Calculated properties

With AMSET without the carriers' screening of phonons (r2SCAN's bands fitted to HSE06's, with spin-orbit coupling), we obtain for CsLaTe₃Zn [Cmcm] a relative contribution of polar optical phonons to electron scattering in the pure crystal at 300 K of 99 %, an AMSET n-type PF_best/PF_worst at 300 K and the optimal doping for the best axis of 101.2, a (S²σ)_max along the best-performing axis (n-type, T = 300 K, AMSET) of 8.6 μW/(cm K²), an n-type electrical conductivity from AMSET at a carrier density of 10¹⁹ cm⁻³ and T = 300 K of 21 S/cm and an electron drift mobility μ computed using AMSET at a carrier density of 10¹⁹ cm⁻³ and 300 K of 13 cm² V⁻¹ s⁻¹.